Calculations on orthorhombic La₂Cu₂Ag (space group Cmmm, No. 65) with r2SCAN yield a states at the Fermi level per eV per atom of its element (La 5d) of 1.04, a states at the Fermi level per eV per atom of its element (La 4f) of 0.12, a states at the Fermi level per eV per atom of its element (Cu 3d) of 0.064 and a states at the Fermi level per eV per atom of its element (Ag 4d) of 0.048.
With r2SCAN, we obtain for monoclinic Na₃Mn₂PuSe₆ (space group C2/m, No. 12) a states at the Fermi level per eV per atom of its element (Mn 3d) of 0.33, a states at the Fermi level per eV per atom of its element (Pu 6d) of 0.059, a states at the Fermi level per eV per atom of its element (Pu 5f) of 0.38 and a states at the Fermi level per eV per atom of its element (Se 4p) of 0.36.